Calculated properties

Q: What does r2SCAN on HSE06 geometries give for Mn_{Hf} in monoclinic hafnium oxide [P21/c] (charge +1, spin 2, about C1 symmetry, nucleus: O with 1 Mn at 1.86 Å and 2 Hf at 2.08 Å, 1.86 Å from the atom with the most spin) (remark: the ground state is unsure; in a test radical the isotropic part was over 25% off the all-electron value)?
A: The ¹⁷O isotropic hyperfine coupling constant is -0.33 MHz and the ¹⁷O anisotropic HFCC A_aniso (A∥ = A_iso + 2A_aniso) is 3.04 MHz.

Task: estimate the r2SCAN on HSE06 geometries result for v_{Ga} in IGZO (InGaZnO4) [P2/m] (Ga and Zn ordered in rows, charge 0, spin 1/2, about C1 symmetry, nucleus: O with 1 Zn at 1.99 Å and 3 In at 2.15 to 2.18 Å, 2.8 Å from the atom with the most spin) (remark: the state is in doubt; in a test radical the isotropic part was over 25% off the all-electron value).
Answer: ¹⁷O isotropic hyperfine coupling constant 0.94 MHz and ¹⁷O anisotropic HFCC A_aniso (A∥ = A_iso + 2A_aniso) -4.49 MHz

Q: What does r2SCAN on HSE06 geometries give for Ti_{Hf} in HZO (HfZrO4) [Pc] (polar orthorhombic phase, Hf and Zr in alternate (001) planes, charge +1, spin 1/2, about C1 symmetry, nucleus: O with 2 Hf at 2.06 to 2.12 Å and 1 Zr at 2.18 Å, 2.72 Å from the atom with the most spin) (remark: a lower, rearranged state exists; in a test radical the isotropic part was over 25% off the all-electron value)?
A: The ¹⁷O isotropic hyperfine coupling constant is -8.86 MHz and the ¹⁷O anisotropic HFCC A_aniso (A∥ = A_iso + 2A_aniso) is -8.63 MHz.

Task: estimate the PBEsol on HSE06 geometries result for the (F_{O} + v_{Ga}) complex in monoclinic gallium oxide (charge 0, spin 1, on the Ga site with 4 O at a mean 1.84 Å and the O site with 3 Ga at a mean 1.91 Å, about C1 symmetry, nucleus: O with 3 Ga at 1.87 to 2.01 Å, 3.18 Å from the atom with the most spin).
Answer: ¹⁷O isotropic hyperfine coupling constant -16.3 MHz, ¹⁷O anisotropic HFCC A_aniso (A∥ = A_iso + 2A_aniso) -35.2 MHz and N↑ − N↓ in the atom's Voronoi cell 0.452 electrons

Task: estimate the r2SCAN on HSE06 geometries result for C on O's site next to interstitial F in α-quartz SiO2 [P3221] (charge 0, spin 1/2, about C1 symmetry, nucleus: O with 2 Si at 1.61 to 1.62 Å, 3.47 Å from the atom with the most spin) (remark: in a test radical the isotropic part was over 25% off the all-electron value).
Answer: ¹⁷O isotropic hyperfine coupling constant -2.52 MHz and ¹⁷O anisotropic HFCC A_aniso (A∥ = A_iso + 2A_aniso) -0.64 MHz

Q: What does DD-PBE0 on HSE06 geometries give for the (C_{Al} + H_{i}) complex in alpha-alumina [R-3c] (charge +1, spin 1/2, about C1 symmetry, nucleus: O with 1 C at 1.39 Å and 3 Al at 1.95 to 2.22 Å, 1.39 Å from the atom with the most spin) (remark: this charge is never the stable one)?
A: The ¹⁷O isotropic hyperfine coupling constant is -15.4 MHz, the ¹⁷O anisotropic HFCC A_aniso (A∥ = A_iso + 2A_aniso) is -14.2 MHz, the ¹⁷O NQCC is -9.07 MHz and the N↑ − N↓ in the atom's Voronoi cell is 0.068 electrons.

Task: estimate the HSE result for F on O's site next to a vacancy of Zn in wurtzite ZnO [P63mc] (charge +1, spin 1, about Cs symmetry, nucleus: O with 3 Zn at 2.00 to 2.02 Å, with the most spin, mean of 2 alike).
Answer: ¹⁷O isotropic hyperfine coupling constant -26.8 MHz, ¹⁷O anisotropic HFCC A_aniso (A∥ = A_iso + 2A_aniso) -62.4 MHz, ¹⁷O NQCC -13.3 MHz, quadrupole asymmetry parameter 0.00, N↑ − N↓ in the atom's Voronoi cell 0.855 electrons and s-orbital spin population in the atom's PAW sphere 0.013 electrons

Q: What does DD-PBE0 on HSE06 geometries give for Cl on O's site in monoclinic ZrO2 [P21/c] (charge +2, spin 1/2, on the O site with 3 Zr at a mean 2.09 Å, about C1 symmetry, nucleus: O with 3 Zr at 2.06 to 2.15 Å, 2.66 Å from the atom with the most spin) (remark: this charge is never the stable one)?
A: The ¹⁷O isotropic hyperfine coupling constant is -4.28 MHz, the ¹⁷O anisotropic HFCC A_aniso (A∥ = A_iso + 2A_aniso) is -5.87 MHz, the ¹⁷O NQCC is 0.56 MHz and the N↑ − N↓ in the atom's Voronoi cell is 0.032 electrons.